formula & case & functional & remark & nuclear quadrupole coupling constant C_Q of ¹⁷O [MHz] \\
\hline
amorphous InGaZnO4 (cooled at 270 K/ps) & O atom (bonded to 1 In and 2 Ga; 3.28 Å from the defect) at interstitial H (charge +1; as a hydroxyl; nearest metals Ga at 2.3 Å, Zn at 2.5 Å, Zn at 2.7 Å, In at 2.8 Å and In at 3.5 Å) & LAK on r2SCAN geometries & such values missed their lab check; a learned potential made the glass; includes a lasting rearrangement of the glass & 4.12 \\